DFT results

Compound & Space group & System & Theory & Remark & Result \\
\hline
SrPtZn & Pnma & (010) surface, 4.4 Å film & DFT-r2SCAN & - & surface energy γ 0.75 J m⁻² \\
Zr6MoAg(1 0 0) slab & C2/m & 11.6 Å film & DFT-r2SCAN & - & average DOS within approximately ±0.2 eV of the Fermi level 0.958 states/eV per atom \\
TaVW4Mo2 & P-4m2 & Nb substituting for Ta, 1 in 4 & DFT-PBEsol & - & average DOS within approximately ±0.4 eV of the Fermi level 0.460 states/eV per atom \\
Ba2Rh2Zn & R-3m & - & MACE-MPA-0 (machine-learned potential) & - & volume 33.7 Å3/atom \\
BaSr3Pd2Ag6Ga8 & Fmm2 & - & DFT-r2SCAN & doubtful: the cell and its end members may not have kept one structure & mixing energy relative to Ba2PdAg3Ga4 and Sr2PdAg3Ga4 in the P-4m2 structure 0.063 meV/atom \\
ordered Mg0.25Zn0.75S0.25Se0.75(11-20) slab & P3m1 & 9.9 Å film & v2-sregTM & - & VBM depth below vacuum 6.07 eV \\
TaMoS3Se & Cm & - & optB88-vdW & - & average DOS within approximately ±0.4 eV of the Fermi level 0.516 states/eV per atom \\
Zr2O & Pnnm & - & DFT (LDA) & - & average DOS within approximately ±0.4 eV of the Fermi level 0.521 states/eV per atom \\